Computed values

Calculations on a free-standing 2D crystal of GeBi2Te4 with rev-vdW-DF2 yield an E_vac − E_VBM of 5.32 eV. Calculations on a sheet of MoO2 with PBEsol yield an E_vac − E_VBM of 6.63 eV. Calculations on a sheet of HfZrN2I2 with PBEsol (remark: doubtful) yield an E_vac − E_VBM of 4.84 eV. With LAK, we obtain for a free-standing 2D crystal of B2PN (+1.6% uniaxial strain along a shortest lattice vector, other dimensions held) an E_vac − E_VBM of 5.36 eV. Calculations on a free-standing 2D crystal of HfZrSe2Te2 (+6% uniaxial strain along a shortest lattice vector, other dimensions held) with PBE yield an E_vac − E_VBM of 5.13 eV. With PBE, we obtain for a free-standing 2D crystal of ZrSn2S6 (-0.5% biaxial strain in its plane) an E_vac − E_VBM of 6.62 eV. Calculations on a sheet of Bi2Te3 with HSE06@PBE yield an E_vac − E_VBM of 5.68 eV. With HSE06@PBE, we obtain for a free-standing 2D crystal of CdSn3O4 (remark: doubtful) an E_vac − E_VBM of 5.13 eV.